Computed values

When substitutional I on the S site (next to 3 Ge) in SnGe6S3Te4 (Cm, monoclinic) (1 in 6) is calculated with HSE, the calculated widest gap near the Fermi level is 0.257 eV and the calculated gap between filled and empty levels is 0.000 eV. Experimentally, undoped CdGeP2 (chalcopyrite, I-42d) has a band gap of 1.72 eV (298 K, direct). When substitutional B on the Ge site in CdGeP2 chalcopyrite (1 in 8) is calculated with HSE, the calculated widest gap near the Fermi level is 1.804 eV and the calculated gap between filled and empty levels is 0.000 eV. When substitutional Se on the Te site in TiAu3NaTe4 (P-43m, cubic) (25% Se) is calculated with GGA-PBEsol, the calculated widest gap near the Fermi level is 0.453 eV and the calculated gap between filled and empty levels is 0.453 eV. We ran DD-PBE0 on LiH3NI (P21, monoclinic) and found that its calculated widest gap near the Fermi level is 6.772 eV and its calculated gap between filled and empty levels is 6.772 eV.